EV93 predicts that Zn₃Al₂S₅Se (R3) (under biaxial strain of -1.5% in the (0001) plane, other dimensions fixed) has an orientationally averaged electronic relative permittivity εr,∞ of 5.090, a long-wavelength refractive index n∞ averaged over polarisation directions of 2.256 and a ne − no of 0.029.
r²SCAN+D4 predicts that zinc-blende SrO (F-43m) has an orientationally averaged electronic relative permittivity εr,∞ of 3.154, a long-wavelength refractive index n∞ averaged over polarisation directions of 1.776 and a ne − no of 0.000. In the lab, SrO (Fm-3m) shows an electronic permittivity of 3.31 (square of refractive index) and a refractive index of 1.87 (at 589.3 nm, 293 K).